Hf$_2$ZrRh (P4/mmm)
functional: HSE06
electronic DOS in a window of about ±0.4 eV centered on the Fermi energy: 0.764 states/eV per atom

Fe$_4$Rh$_5$Cu (P4/mmm), (101) slab, 8.8 Å thick film
functional: r2SCAN+rVV10
remark: doubtful: it includes the strain energy of another functional's geometry
surface energy per unit area: 2.82 J m⁻²

Hf$_3$Zr$_4$N$_7$ (R3), $\mathrm{V_{Zr}}^{0}$ center (site 1 of 2), 28-atom host supercell
functional: PBEsol
electronic DOS in a window of about ±0.4 eV centered on the Fermi energy: 0.247 states/eV per atom

TiNbMoAl (P4mm), $\mathrm{Hg_{Al}}$ center, 1 in every 8 substituted
functional: PBEsol
ΔE$_{sub}$: 0.85 eV

ScMoO$_2$ (R$\bar{3}$m)
functional: PBEsol
volume: 12.4 A^3/atom

Ba$_2$SnBi$_2$ (P4/mbm), (100) slab, 16.8 Å thick film
functional: LDA
computed energy band gap: 0.00 eV

MoIr3 (P63/mmc), Pb substituting for Mo, 1 in 6
functional: OFR2
electronic DOS in a window of about ±0.4 eV centered on the Fermi energy: 0.567 states/eV per atom

In$_4$AlPAs$_4$ (I$\bar{4}$m2)
functional: OFR2
computed energy band gap: 0.38 eV

α-antimony telluride, $\mathrm{Y_{Sb}}$ center, 1 in every 14 substituted
functional: CAM-B3LYP
computed widest band gap in the vicinity of the Fermi level: 2.698 eV
computed E$_{gap}$ (HOMO-LUMO): 2.698 eV
measured: undoped Sb2Te3 (R-3m): band gap = 0.3 eV (300 K)

Rh4NiZn (C2/m), (010) surface, 3.9 Å film
functional: BLYP+SOC
remark: doubtful: it includes the strain energy of another functional's geometry
surface energy per unit area: 1.57 J m⁻²

Sn$_2$GeSiO$_8$ (P2/m)
functional: r2SCAN
ρ$_{calc}$: 6.287 g/cm^3
average nearest-neighbor distance ⟨d$_{NN}$⟩: 1.876 Å
lattice parameter a: 4.531 Å
b: 2.995 Å
unit cell dimension c: 9.074 Å
interaxial angle β in the conventional cell: 91.33 °

Mg$_3$Cd$_3$S$_5$Te (Cm)
functional: BLYP
computed widest band gap in the vicinity of the Fermi level: 1.183 eV
computed E$_{gap}$ (HOMO-LUMO): 1.183 eV

Pd3Te2 (R32), (0001) surface, 5.3 Å film
functional: HISS
electronic DOS in a window of about ±0.2 eV centered on the Fermi energy: 0.436 states/eV per atom

Pd$_3$Se$_4$ (R$\bar{3}$m), $\mathrm{Se_{Pd}}^{0}$ center (next to 6 Se), 28-atom host supercell
functional: r2SCAN
electronic DOS in a window of about ±0.4 eV centered on the Fermi energy: 0.417 states/eV per atom

BaLaAgS3 (P21/m)
functional: BLYP
harmonic mean of the directional hole effective masses: 0.733 m_0

Mg$_3$Zn$_5$S$_5$Se$_3$ (Pm)
functional: r2SCAN
computed widest band gap in the vicinity of the Fermi level: 2.411 eV
computed E$_{gap}$ (HOMO-LUMO): 2.411 eV